Computed values

| Crystal | Functional | Result |
|---|---|---|
| Σ9(114) W GB interstitially co-doped with B (position 1) and C (position 3) | PET-MAD (a learned potential) | segregation energy normalized by the number of defects -2.59 eV; grain boundary energy (GBE) -1.50 J/m2; excess volume per unit grain boundary area 0.633 angstrom |
| B for Si in the film (site 4, with 3 Ti, 1 Ge and 2 Si as neighbours) at a contact of amorphous Ti0.50(Si,Ge)0.50 on Si0.5Ge0.5, wide sample 9 | r²SCAN | added volume ΔV from the dopant -6.55 Å³; E_res after dopant removal 0.0012 eV; absolute value of the volume change that persists after the dopant is removed 0.18 Å³ |
| a Σ9(221) grain boundary in Mo, second form | r2SCAN (our DFT code, on a learned potential's structure, cutoff ev: 500, mesh ang: 32, transmission mesh ang: 180) | specific grain boundary resistance 0.9441 fΩ m² |
| Si migration along the Si⁰–Si³⁺–O path at the Si(110)/SiO2 interface (model D, entry 18, Si–Si distance 2.36 Å, Si–O–Si angle 129°) | HSE06 (VASP, on relaxed structures, arrangements: 3) | reaction energy ΔE for the diffusion step 0.499 eV; migration energy 1.59 eV |
| grain boundary on the (21-30) plane in Ru | r2SCAN (our DFT code, on a learned potential's structure) | specific grain boundary resistance 0.5865 fΩ m² |
| N hopping along Ge(for Si⁰)-Si¹⁺-S(for O) at a Si(111)/SiO2 interface, model A (entry 19: Si-Si 2.30 Å, Si-O-Si 135°) | r2SCAN (VASP, relaxed) | formation energy (reference: atom in c-Si) -1.02 eV; migration energy 2.32 eV |
| silicon contacted by amorphous Ti0.33Si0.67 (sample 3) with In in place of Si at site 3 of plane 2 (4 neighboring Si atoms) | PET-MAD (a learned potential, unrelaxed) | segregation energy ΔE_seg vs. bulk -0.194 eV |
| a Σ11(113) grain boundary in Cu with O for its tight atom, in a 2-fold cell | LDA (SIESTA, on a learned potential's structure, single-ζ) | specific grain boundary resistance 0.8836 fΩ m² |
| amorphous Ti0.62(Si,Ge)0.38 contact to Si0.5Ge0.5 with Ge replaced by As at film site 2 (neighbouring atoms 4 Ti, 1 Ge and 1 Si, sample 2) | r2SCAN (VASP, relaxed, force limit: 0.01) | segregation energy ΔE_seg vs. bulk -1.34 eV; shift in the Schottky barrier for electrons -0.0623 eV; added volume ΔV from the dopant -1.31 Å³ |
| (11-22) Ru GB with S solute occupying the substitutional site with less free volume | r2SCAN (our DFT code, relaxing) | segregation energy normalized by the number of defects -0.347 eV; excess volume per unit grain boundary area 0.814 angstrom; specific grain boundary resistance 0.8666 fΩ m² |
| S substituting for Ge in the film of an amorphous Ti0.50(Si,Ge)0.50 contact on Si0.5Ge0.5 (site 7, 5 Ti and 2 Ge neighbors, sample 1) | PET-MAD (a learned potential, unrelaxed) | segregation energy ΔE_seg vs. bulk -2.13 eV |
| Sb-doped a-Ti0.50(Si,Ge)0.50/Si0.5Ge0.5 contact sample 9 (dopant on Si site 1, plane 4, coordination: 3 Ge + 1 Si) | r2SCAN (VASP, relaxed, spin orbit: False) | segregation energy ΔE_seg vs. bulk -0.356 eV; shift in the Schottky barrier for electrons -0.589 eV; added volume ΔV from the dopant 12.3 Å³ |